r2SCAN gives DyAg7Al5 in Imm2 an average formation energy E_f for a vacancy set of 0.89 eV. r2SCAN predicts that Pd6FeLi5 in Immm, #71 has a D_calc of 7.69 g/cc, a formation energy with respect to competing phases of 5 meV/atom, a cohesive energy of 3.47 eV/atom and an electronic density of states at the Fermi level N(E_F) of 0.31 per eV per atom. r2SCAN predicts that AlPt2(012) surface in Pnma, #62 has a surface energy per unit area of 1.78 J/m^2. r2SCAN+U gives V2MnBaK2O8 in P-3m1, #164 a shear modulus of elasticity of 38 GPa and a Young modulus of 96 GPa. r2SCAN+rVV10 predicts that Hg2AgRb2Cl8 in C2/m, #12 has a D_calc of 4.52 g/cc, a formation energy with respect to competing phases of 12 meV/atom and a cohesive energy of 2.55 eV/atom. r2SCAN+rVV10 gives BiAl(BO3)2 in C2 a single-particle level of the hole polaron measured from the VBM of 2.42 eV and a stabilisation energy of the self-trapped hole relative to the delocalised hole of 0.82 eV. HSE06 gives Ga2GeSe in I-42d a calculated lowest direct bandgap of 1.27 eV. r2SCAN+rVV10 predicts that VZnB4C16N16 in P-3m1, #164 has a largest local moment of 1.89 μB, a magnetization of 0.00 T and an energy change from FM to the most stable non-FM ordering of -7 meV per magnetic atom. r2SCAN gives Au2Ge in Pbcn a D_calc of 13.67 g/cc, a formation energy with respect to competing phases of 129 meV/atom, a cohesive energy of 3.45 eV/atom and an electronic density of states at the Fermi level N(E_F) of 0.33 per eV per atom. HSE06 predicts that ErMn2O5 in Pbam (remark: 4f levels left out) has a calculated energy gap of 3.16 eV. r2SCAN predicts that BaZn(CO3)2 in R3 has a ΔE_f of -1.99 eV/atom. G₀W₀@HSE06 predicts that Sb2Te2S in R-3m, #166 (start: HSE06) has a minimum direct G0W0 band gap (HSE06 starting point) of 0.22 eV and a minimum direct gap minus fundamental gap (G0W0 on HSE06) of 0.00 eV. r2SCAN gives Hf3AsN in Cmcm, #63 a shear modulus of elasticity of 104 GPa and a Young modulus of 262 GPa. HSE06 predicts that CuGeAsS in R3m, #160 has a calculated lowest direct bandgap of 0.39 eV and a calculated electronic band gap E_g with SOC included of 0.39 eV. r2SCAN gives Ga2CuY in Cmmm, #65 a shear modulus of elasticity of 54 GPa and a Young modulus of 135 GPa. r2SCAN+D4 gives the (0001) surface of Ta2NbS6 in P-31m a work function of 5.27 eV. HSE06 gives BiLiS2 in R-3m, #166 a calculated lowest direct bandgap of 1.99 eV and a calculated electronic band gap E_g with SOC included of 1.23 eV. r2SCANh predicts that CuNiPdO4 in Imma has a largest local moment of 1.61 μB, a magnetization of 0.00 T and an energy change from FM to the most stable non-FM ordering of -55 meV per magnetic atom. LDA predicts that Bi3TeS6 in P2_1/m, #11 has a ΔE_f of -0.28 eV/atom. r2SCAN+rVV10 gives MnBaSbF in P4/nmm, #129 a magnetization M of 0.00 μB/atom. r2SCAN predicts that Sc5Cu5O13 in P1, #1 has a B_0 of 150 GPa. r2SCAN gives GdNiAl4 in Cmcm a calculated energy gap of 0.00 eV. derived from HSE06, and from the study of self-trapping (r2SCAN+rVV10, with the carrier's self-interaction removed), with any spin-orbit correction predicts that wolframite-type MoZnO4 has a calculated band gap (including any spin-orbit correction) minus the self-trapped hole level depth of 2.17 eV. r2SCAN+rVV10 predicts that KAgTe in Pnma has a shear modulus of elasticity of 18 GPa and a Young modulus of 47 GPa. the study of doping limits (r2SCAN, against HSE06's band edges) predicts that chalcopyrite GaCuTe2 has an E_C − E_F at the n-type doping limit of 0.62 eV, a p-type dopability limit above the valence band edge of -0.37 eV and a minimum of the electron and hole doping limits of -0.37 eV. PBE0 predicts that Sn7Ti8MgF48 in Fm-3m, #225 has a magnetization M of 0.00 μB/atom. r2SCAN gives BeCu2SiTe4 in I-42m, #121 (ISPIN = 1) a calculated energy gap of 0.31 eV. r2SCAN gives the (11-22) surface of Zr10Ga3Sb3 in P-62m a surface energy per unit area of 1.62 J/m^2. r2SCAN gives the (331) surface of luzonite-type In3GaAs4 in P-43m a surface energy per unit area of 0.75 J/m^2. r2SCAN predicts that V3CaO6(110) surface in Immm, #71 (remark: on (110), next to O and V) has a r2SCAN dissociative adsorption energy of H2 (adjacent fragments) of 0.73 eV. r2SCAN+rVV10 gives Hg3TeSe2(101) surface in Cc, #9 a surface energy per unit area of 0.29 J/m^2. r2SCANh predicts that Zn17RhW18N36 in C2/m has an atomic volume of 9.8 Å³/atom.